DFT results

Compound, Symmetry, System, Functional, V/N [Å3/atom]
ScAlN2, P-4m2, at 8 GPa, vdW-DF2, 12.6